formula & symmetry & case & theory & remark & result \\
\hline
*RhCl(PF3)2 → *Rh(PF3)2 + *Cl on Rh(111) predosed with zinc to 15.9 atoms nm⁻² & - & simulation cell of 1.57 nm² in the surface plane & optB88-vdW//rev-vdW-DF2 & the same calculation in rev-vdW-DF2 missed its lab check on clean surfaces' barriers & E$_{TS}$ relative to the gas-phase reactant -2.66 eV; transition-state destabilisation relative to the clean surface, both energies referenced to the gas (positive = less stable) 0.68 eV \\
bare bixbyite In2O3(111) & - & C atom (bonded to 3 H and C) of intact adsorbed EtOH, coverage 0.56 per nm² & r²SCAN ΔSCF on r²SCAN+rVV10 geometries & - & C 1s core-level binding energy (CLBE, from the surface's pre-adsorption vacuum level, aligned to one measured peak) 290.55 eV \\
thermal ALD of Mo5Si3 on Si-terminated Mo5Si3(110) from Mo(C6H6)2, then SiH3N(CH3)2 & - & doses: 10 Pa for 2 s then 100 Pa for 10 s, with 5 s purges & a mean-field microkinetic model on optB88-vdW//rev-vdW-DF2 (worse than guessing on published processes) & this model missed its lab check; the model has no sink for the precursor's carbon, so any that stays limits growth; no growth of Mo5Si3, with solid C favoured; that may be false, as this functional puts deposition too far uphill; the lack of growth may be false, as a ligand can't leave in the model & net areal density of Mo atoms added per cycle at 200 °C 0.00 atoms/nm²; net areal density of Si atoms added per cycle at 200 °C 0.064 atoms/nm² \\
protonolysis reaction SiH(CH$_3$)$_3$(g) + CH$_3$SH(g) → SiH(CH$_3$)$_2$(SCH$_3$)(g) + CH$_4$(g) & - & - & transition-state theory with Eckart tunneling on ωB97M-V//ωB97X-D3(BJ) & this method missed its lab check on rates & common logarithm of the limiting high-pressure reaction probability per collision at 100 °C -35.5; common logarithm of the limiting high-pressure reaction probability per collision at 200 °C -29.1; common logarithm of the limiting high-pressure reaction probability per collision at 300 °C -24.9; common logarithm of the limiting high-pressure reaction probability per collision at 400 °C -21.9 \\
α-quartz GeO2 & P3121 & Ti on Ge's site, charge 0, atom: O with 1 Ge at 1.74 Å and 1 Ti at 1.81 Å, 1.8 Å from the defect & PBEsol ΔSCF on r²SCAN geometries & such values missed their lab check & ΔBE(O 1s) vs. defect-free bulk -0.64 eV \\
oxygen vacancy near the SiO$_2$/GaN(1$\bar{1}$00) interface & - & 0.7 Å into the amorphous SiO2 from interface 1, total charge 0, reaction: the O vacancy + H2 → 2 H on its cations & HISS & one path at one site in one model; an end point may not be fully relaxed; the path dips below its start; not checked against measurements & relative energy of the initial state (zero: separated neutral site and H$_2$ gas molecule) 0.33 eV \\
zinc-blende GeSi & F-43m & Rh on Si's site, ordered model, neutral, 1 unpaired electron & r²SCAN & rough, as its electronic state depends on the k-points & on-site force constant of Rh along the softest direction 13.2 eV/Å²; intermediate principal value of the onsite force-constant tensor Φ$_{ii}$ of the rhodium atom 13.2 eV/Å²; Rh self-force constant along the stiffest principal axis 15.3 eV/Å² \\
wurtzite gallium nitride & - & Mn–Zn complex (Mn$_{\mathrm{Ga}}$–Zn$_{\mathrm{Ga}}$), charge -1, spin 2, about Cs symmetry, nucleus: Mn with 4 N at 1.89 to 2.01 Å, part of the defect and with the most spin & DD-PBE0 on HSE06 geometries & not checked against measurements; the sign means little, as η is near 1 & nuclear quadrupole coupling constant of ⁵⁵Mn 43.2 MHz \\
Si–O bond hydrolysis of SiH(SiH$_3$)$_2$–OH (Si cluster model) in water & - & +3 explicit H2O, pure H2O, associative & DLPNO-CCSD(T)/CBS//B3LYP-D4 plus ωB97M-V/SMD solvation & this method missed its lab check & ΔG$_{RC}$ relative to isolated reactants (T = 25 °C) 15.4 kJ/mol; ΔG(INT1, adduct) at 25 °C relative to separated reactants 106.8 kJ/mol; relative free energy at 25 °C of the adduct formed as the second intermediate, with the sum of the isolated reactants set to zero 92.1 kJ/mol; TS3 free energy vs. free reactants (Si-O bond rupture, 25 °C) 94.3 kJ/mol; free energy of the product complex with respect to the isolated reactants at 25 °C 15.2 kJ/mol \\
the reaction CH2CHCH(CH2)O* + O* → CH2CCH(CH2)O* + OH* on Ir(100) & - & - & optB88-vdW//rev-vdW-DF2 & the same calculation in rev-vdW-DF2 missed its lab check & reaction barrier referenced to the separately adsorbed reactants 1.21 eV \\
oxidative addition IrH(PF$_3$)$_3$(g) + SiH$_2$Cl$_2$(g) → IrH$_2$(SiHCl$_2$)(PF$_3$)$_3$(g) & - & - & PW6B95-D3(BJ)//ωB97X-D3(BJ) & the same calculation in ωB97M-V missed its lab check on transition metals' reaction enthalpies & ΔH$_r$(T = 298 K) -155.8 kJ/mol \\
decomposition of surface-bound MoF$_6$ to surface-bound MoF$_5$ and F on Mo(321) with 7.2 coadsorbed CO per nm² & - & slab cell with a surface area of 1.11 nm² & harmonic transition-state theory on r²SCAN+rVV10//rev-vdW-DF2 & the same calculation in rev-vdW-DF2 missed its lab check on clean surfaces' barriers; the layer rearranges into a higher form than its reference, and a lower one may exist; an adsorbed state may be short-lived; may be too fast, as any rise to the separated fragments isn't counted & log₁₀ of the forward rate constant k$_f$ (s⁻¹) at 200 °C 6.2; log₁₀ of the forward rate constant k$_f$ (s⁻¹) at 300 °C 7.0; log₁₀ of the forward rate constant k$_f$ (s⁻¹) at 400 °C 7.6 \\
amorphous In-Ga-Zn-O (In:Ga:Zn = 2:1:2) & - & In atom (bonded to 6 O at 2.05 to 2.48 Å), quenched, defect-free, sample ID 7 & r²SCAN with semicore states & such values missed their lab check, which had only other elements; a learned potential made the glass & quadrupole coupling constant C_Q of ¹¹⁵In -336 MHz \\
alpha-alumina & - & As-for-O substitution (As$_{\mathrm{O}}$), charge state -1 & PBEsol (partly with r²SCAN force constants) + T-matrix & not checked against measurements; the defect's scattering is probably a little low; a charged defect's resonance can depend on the cell's size & lowest-lying phonon scattering resonance frequency, phase-shift derived, sharp or broad 3.2 THz \\
hafnon (hafnium silicate) & - & La–La complex (La$_{\mathrm{Hf}}$–La$_{\mathrm{Hf}}$), charge -1, spin 1/2, about C2h symmetry, nucleus: La with 8 O at 2.27 to 2.50 Å, part of the defect, 2.33 Å from the atom with the most spin, mean of 2 alike & HSE & - & Voronoi spin population of the atom 0.012 electrons; site-projected net spin of s character (PAW sphere) 0.002 electrons; spin-up minus spin-down p occupation in the atom's PAW sphere 0.021 electrons; atomic d spin population ρ$_d$ (PAW sphere) -0.011 electrons \\
monoclinic hafnium oxide & P2$_1$/c & In–S complex (In$_{\mathrm{Hf}}$–S$_{\mathrm{O}}$), charge +3, on the O site with 4 Hf at 2.14 to 2.25 Å, atom: In with 6 O at 2.04 to 2.46 Å and 1 S at 2.59 Å, part of the defect & r²SCAN & - & QTAIM atomic charge of In in the ground state 1.90 e \\